Simulation summary

According to r2SCAN+rVV10, CsRb₃K₄Br₈ (space group #166) has an effective mass of electrons of 0.39 mₑ.
At the DFT-r2SCAN level, Na₂Cd₂IrO₆ (space group #12) shows an effective mass of electrons of 1.50 mₑ.
At the DFT-r2SCAN level, Cs4PbNp3O12 (space group Im-3m) shows an effective mass of electrons of 3.60 mₑ.
At the r2SCAN+rVV10 level, C₁₄H₁₂N₂O₄ (space group #2) shows an effective mass of electrons of 3.10 mₑ.
According to r2SCAN+U+rVV10, SrMnCl₅ (space group #15) has an effective mass of electrons of 23.00 mₑ.
At the r2SCAN+U level, Li₂Mn₃AlO₈ (space group #12) shows an effective mass of electrons of 2.10 mₑ.
At the r2SCAN+rVV10 level, Sr₆Te₅Se (space group #12) shows an effective mass of electrons of 0.37 mₑ.
According to r2SCAN+rVV10, Ba2TeSe (space group R3m) has an effective mass of electrons of 0.52 mₑ.